h-BN, pair made of the B vacancy and B-site C, at the measured lattice, charge -1, spin 1/2, about Cs symmetry, nucleus: N with 2 B at 1.38 to 1.40 Å, 2.52 Å from the atom with the most spin by r2SCAN on HSE06 geometries -> C_Q(¹⁴N) -0.83 MHz, Voronoi spin population of the atom 0.427 electrons